{"formula": "SnGe3S2Se2", "sg": "Pm, No. 6", "case": "(001) in-plane biaxial strain of +1.6%", "xc": "rev-vdW-DF2", "lattice constant a [Å]": 4.520, "lattice constant b [Å]": 3.910, "lattice constant c [Å]": 10.82, "density [g/cm³]": 4.852, "mean distance to the nearest neighbour [Å]": 2.535, "shortest distance from Sn to its first shell of neighbours [Å]": 2.651}